| crystal | symmetry | case | functional | remark | result |
|---|---|---|---|---|---|
| Sr2Pd3ZnSi4 | C222 | - | r²SCAN | - | D(E) averaged from about 0.4 eV below to about 0.4 eV above E$_{F}$ 0.384 states/eV per atom |
| AgAl$_{6}$Sr | P4/mmm, No. 123 | - | HSE12s | - | D(E) averaged from about 0.4 eV below to about 0.4 eV above E$_{F}$ 0.253 states/eV per atom |
| W2Mo2Si6GeC9 | R3m | middle pair | r²SCAN+SOC | - | D(E) averaged from about 0.4 eV below to about 0.4 eV above E$_{F}$ 0.319 states/eV per atom |
| AsPtY | P6$_{3}$/mmc, No. 194 | Ca$_{Y}$ (site 2 of 2), with 25% calcium | r²SCAN+rVV10 | - | D(E) averaged from about 0.4 eV below to about 0.4 eV above E$_{F}$ 0.265 states/eV per atom |
| Hf$_{2}$InTe$_{4}$ | P2/m, No. 10 | Ta$_{Hf}$ (site 1 of 2), on 1 of 8 sublattice sites | vdW-DF-C09 | - | D(E) averaged from about 0.4 eV below to about 0.4 eV above E$_{F}$ 0.404 states/eV per atom |
| ZrNi5Zn7 | C2 | - | HSE06 | - | D(E) averaged from about 0.4 eV below to about 0.4 eV above E$_{F}$ 0.394 states/eV per atom |
| LaCrFeP2 | I-4m2 | V substituting for Cr, 1 in 5 | HSE03 | - | D(E) averaged from about 0.4 eV below to about 0.4 eV above E$_{F}$ 0.347 states/eV per atom; degree of spin polarisation around E$_{F}$ -2.69 %; total magnetic moment per cell 18.95 μB; maximum local spin moment 2.161 μB |
| AgZn$_{2}$Zr$_{3}$ | P4/mmm, No. 123 | Hf$_{Zr}$ (13-fold site), on 1 of 12 sublattice sites | WC | - | D(E) averaged from about 0.4 eV below to about 0.4 eV above E$_{F}$ 0.867 states/eV per atom |
| La$_{2}$O | P4/mmm, No. 123 | P$_{O}$, on 1 of 8 sublattice sites | LDA | - | D(E) averaged from about 0.4 eV below to about 0.4 eV above E$_{F}$ 0.846 states/eV per atom |
| TiPt4S3Se7 | Cm | Sb substituting for Se (site 5 of 7), 7.14% Sb | rev-vdW-DF2 | - | D(E) averaged from about 0.4 eV below to about 0.4 eV above E$_{F}$ 0.221 states/eV per atom |
| N$_{3}$Ti$_{5}$V | Cmmm, No. 65 | S$_{N}$ (site 4 of 4), on 1 of 12 sublattice sites | r²SCAN | - | D(E) averaged from about 0.4 eV below to about 0.4 eV above E$_{F}$ 0.549 states/eV per atom |
| Ag$_{4}$Sn$_{3}$Sr$_{2}$Zn | C222, No. 21 | - | PBEsol | - | D(E) averaged from about 0.4 eV below to about 0.4 eV above E$_{F}$ 0.447 states/eV per atom |
| NiRu | P3m1, No. 156 | - | HSE06 | - | D(E) averaged from about 0.4 eV below to about 0.4 eV above E$_{F}$ 0.704 states/eV per atom |
| Ag$_{5}$Al$_{6}$InTi$_{4}$ | Fmmm, No. 69 | - | r²SCAN | - | D(E) averaged from about 0.4 eV below to about 0.4 eV above E$_{F}$ 0.560 states/eV per atom; Ti$_{2}$Ag$_{3}$Al$_{3}$–Ti$_{2}$In$_{3}$Al$_{3}$ mixing energy (Pmmm endmembers as reference) -48.15 meV per atom |
| Au$_{12}$Cu$_{3}$Zn | P4/mmm, No. 123 | In$_{Au}$ (site 3 of 5), with 8.33% indium | optB86b-vdW | - | D(E) averaged from about 0.4 eV below to about 0.4 eV above E$_{F}$ 0.306 states/eV per atom |
| BiIn$_{2}$LiS$_{2}$ | I$\bar{4}$m2, No. 119 | - | r²SCAN+D3(BJ) | - | D(E) averaged from about 0.4 eV below to about 0.4 eV above E$_{F}$ 0.094 states/eV per atom |
| Fe$_{3}$S | I$\bar{4}$, No. 82 | - | HSE06 | - | D(E) averaged from about 0.4 eV below to about 0.4 eV above E$_{F}$ 0.324 states/eV per atom; degree of spin polarisation around E$_{F}$ -80.20 %; maximum local spin moment 3.026 μB |
| B2 RuAl | Pm-3m | Sb substituting for Al, 25% Sb | LDA | - | D(E) averaged from about 0.4 eV below to about 0.4 eV above E$_{F}$ 0.477 states/eV per atom |
| ZrWMo2S8 | P-6m2 | neutral Mo vacancy, 36-atom cell | OFR2 | - | D(E) averaged from about 0.4 eV below to about 0.4 eV above E$_{F}$ 0.179 states/eV per atom |
| S$_{7}$TaTeW$_{3}$ | P1, No. 1 | neutral V$_{S}$ (site 5 of 7), supercell of 24 atoms | r²SCAN | - | D(E) averaged from about 0.4 eV below to about 0.4 eV above E$_{F}$ 0.259 states/eV per atom |
| Cu$_{2}$Te$_{3}$Ti | - | I$_{Te}$ (next to 3 Cu and 2 Ti) in a sheet, with 16.7% iodine | PBEsol+SOC | - | D(E) averaged from about 0.4 eV below to about 0.4 eV above E$_{F}$ 0.608 states/eV per atom |
| HfPt$_{3}$Si$_{4}$Y$_{2}$ | P$\bar{4}$m2, No. 115 | neutral Hf$_{i}$, supercell of 30 atoms | LDA | - | D(E) averaged from about 0.4 eV below to about 0.4 eV above E$_{F}$ 0.456 states/eV per atom |
| δ-NW | P$\bar{6}$m2, No. 187 | La$_{W}$, with 5.56% lanthanum | r²SCAN+rVV10+SOC | - | D(E) averaged from about 0.4 eV below to about 0.4 eV above E$_{F}$ 0.248 states/eV per atom |
| Hf$_{3}$N$_{8}$V$_{3}$Zr$_{2}$ | R3m, No. 160 | C$_{N}$ (site 3 of 8), with 12.5% carbon | optB88-vdW | doubtful: the cell's symmetry or starting geometry may have kept it from a lower structure | D(E) averaged from about 0.4 eV below to about 0.4 eV above E$_{F}$ 0.570 states/eV per atom |